Simulation summary

| formula | symmetry | system | method | remark | result |
|---|---|---|---|---|---|
| monoclinic ordered Ge1.5Si1.5N4 | Pm | substitutional Al impurity at the Ge site (AlGe) (site 3 of 3), 1 out of 6 | WC | doubtful: the moment doesn't fit the electron count, so bands are partly filled on this k-mesh | total magnetization of the cell 0.746 μ_B; maximum spin magnetic moment on a single atom 0.217 μ_B |
| Ruddlesden–Popper Ba3Zr2O7 | - | substitutional P impurity at the O site (PO) (site 3 of 3), 1 out of 14 | LDA | doubtful | total magnetization of the cell 0.333 μ_B; maximum spin magnetic moment on a single atom 0.159 μ_B |
| layered Li2MnO3 | C2/m | neutral Mn monovacancy (VMn), supercell of 36 atoms | PBEsol+U | - | total magnetization of the cell 0.992 μ_B; maximum spin magnetic moment on a single atom 2.951 μ_B |
| hexagonal WO3 | P6/mmm | neutral O monovacancy (VO) (site 1 of 2), supercell of 24 atoms | PBEsol | doubtful: the moment doesn't fit the electron count, so bands are partly filled on this k-mesh | total magnetization of the cell 0.667 μ_B; maximum spin magnetic moment on a single atom 0.163 μ_B |
| A15 Cr3Pt | - | neutral Pt monovacancy (VPt), supercell of 32 atoms | AM05 | doubtful | total magnetization of the cell 0.069 μ_B |
| trigonal Sr2CaO3 | P-3m1 | substitutional F impurity at the O site (FO) (next to 3 Ca and 3 Sr), biaxially strained by -2.4% in the (0001) plane ({111} in cubic notation), substituted fraction 1/12 | HSE06 | doubtful | total magnetization of the cell 0.500 μ_B; maximum spin magnetic moment on a single atom 0.023 μ_B |
| GeHf2O6 | C222 | N substituting for O (next to 2 Hf), 4.17% N | PBE | - | total magnetization of the cell 1.004 μ_B; maximum spin magnetic moment on a single atom 0.526 μ_B |
| monoclinic KFeSe2 | C2/c | neutral K monovacancy (VK), supercell of 32 atoms | r2SCAN | doubtful | total magnetization of the cell 0.094 μ_B; maximum spin magnetic moment on a single atom 3.304 μ_B |